Computed values

Q: What does r²SCAN give for Ti on the Ru sublattice at the Σ9 (221)[1-10] symmetric tilt GB of CsCl-ordered RuAl (substituting on the most open Ru site, one solute atom per 0.80 nm²) (remark: not checked against measurements)?
A: The solute segregation energy, referenced to a substitutional site in bulk RuAl (negative values favour segregation) is 0.53 eV.

Task: estimate the r²SCAN result for cubic BeCu (Pm-3m) (in tension along [110], other stresses relaxed) (remark: past the first instability in r2SCAN).
Answer: ε_trans (⊥ load, ⊥ [001]) at ε_axial = +7.5% 1.2 %, ε_trans (⊥ load, ⊥ [001]) at ε_axial = +10% 1.5 %, ε_trans (⊥ load, ⊥ [001]) at ε_axial = +12.5% 1.8 %, ε_trans (⊥ load, ⊥ [001]) at ε_axial = +15% 2.0 %, ε_trans (⊥ load, ⊥ [001]) at ε_axial = +17.5% 2.1 % and ε_trans (⊥ load, ⊥ [001]) at ε_axial = +20% 2.2 %

Task: estimate the ωB97M-V/C-PCM//B3LYP-D4 result for the cleavage of the Si–Si bond in the Si cluster model SiF3-SiH(SiH3)2 by aqueous HF2⁻ (3 further explicit waters, etchant at 1 mol/L, associative path) (remark: this method missed its lab check).
Answer: relative Gibbs energy of the pre-reactive complex (25 °C, separated reactants as zero) 27.5 kJ mol⁻¹, G_rel of the 1st intermediate (adduct, T = 25 °C, referenced to separated reactants) -16.9 kJ mol⁻¹, relative Gibbs energy of TS2 (Si-F formation and H transfer, 25 °C, separated reactants = 0) 8.2 kJ mol⁻¹, Gibbs energy ΔG of the 2nd intermediate (addition complex) relative to the infinitely separated reactants at 25 °C -0.6 kJ mol⁻¹, Gibbs energy of the third transition state relative to the separated reactants (Si-Si breaks and 2 H transfers, 25 °C) 35.6 kJ/mol and ΔG of the product complex vs. separated reactants (25 °C) -138.6 kJ mol⁻¹

Q: What does DD-RSH-CAM give for a Co substitutional on Y in YAG (Al5Y3O12) (remark: less sure for a partly filled d or f shell; the carriers may be the host's own; a charge may not be stable; the host's gap may be too wide; this method missed its lab check)?
A: The charge-state transition level (+2/+1) referenced to the VBM is 1.77 eV and the charge-state transition level (+2/+1) under the CBM is 6.31 eV.

Q: What does r2SCAN+rVV10 give for non-polar orthorhombic (Pbcn) Hf0.5Zr0.5O2 with Zn on 6.25% of the cation sites and W on 6.25% of the cation sites (stress-free, one quasi-random Hf14Zr14Zn2W2O64 cell)?
A: The effective CN of Zn is 5.6, the mean bond length at Zn sites is 2.104 Å, the effective CN of Hf is 5.7, the mean bond length at Hf sites is 2.073 Å, the effective CN of Zr is 5.7 and the mean bond length at Zr sites is 2.091 Å.

Task: estimate the r²SCAN result for Cl at the Cu(111)/α-Al2O3(0001) coincidence interface with O-terminated α-Al2O3 (one solute atom per 0.72 nm², matched at 13:4 surface cells, rotated by 13.9°, Al2O3 strained by -4.2% and -4.2%) (remark: not checked against measurements; an idealized interface, with no sites tried inside the Al2O3; the host has moments that may be an artifact; the conductor would break within itself first; the fracture surfaces are metastable; the bare oxygen-rich face may have a lower form).
Answer: E_seg^FS, solute from a bulk substitutional site in Cu to the Cu fracture surface (negative = binding) -4.12 eV

Task: estimate the r²SCAN result for the Al–B complex (Al_Si–B_Si) in 4H-SiC (4H polytype, charge 0, on the Si site with 4 C at 1.88 to 1.89 Å and the Si site with 4 C at 1.89 to 1.90 Å, atom: B with 3 C at 1.60 to 1.66 Å, part of the defect).
Answer: ground-state partial charge on boron from Bader analysis 1.75 e

Q: What does LAK on r2SCAN geometries give for an O atom (bonded to 1 Ga and 2 Zn at 1.79 to 1.99 Å) in gallium zinc oxide (amorphous, 1 Ga per 1 Zn) (defect-free, quenched sample 4) (remark: such values missed their lab check; a learned potential made the glass; the sign means little, as η is near 1)?
A: The NQCC C_Q for ¹⁷O is 4.87 MHz.

Q: What does rev-vdW-DF2 give for an isolated Co adatom on the bare AlN(10-10) surface (unreacted with the surface) (remark: the same calculation in r2SCAN+rVV10 missed its lab check)?
A: The −E_ads, relative to the free atom (positive for stable adsorption) is 2.81 eV.

Task: estimate the r²SCAN result for a single Co interstitial in H-free a-SiOC containing 9% C (charge +1, mean over cells' lowest sites) (remark: the glass is a bond-switching model).
Answer: Bader effective charge of Co, positive for electron loss 0.83 e and M_tot 2 μB

Q: What does r²SCAN give for P21/c Hf0.75Zr0.25O2 with 6.25% of the cations replaced by Ba, charge-balanced by O vacancies at 3.12% site concentration (stress-free, one quasi-random Hf23Zr7Ba2O62 cell) (remark: not checked against measurements)?
A: The energy relative to the polar orthorhombic Pca2_1 phase is -29.4 meV per formula unit.

Task: estimate the B3LYP-D4/C-PCM result for the third transition state (TS3) in the aqueous cleavage of the Hf-O bond of Hf(OH)3-OHf(OH)3, a cluster model of HfO2, by F⁻ (2 further explicit waters, etchant at 1 mol/L, a path on which the metal first binds the new group; at this point: Hf-O breaks and H transfer).
Answer: Hf–O(leaving group) distance 3.108 Å and absolute value of the imaginary frequency 81 1/cm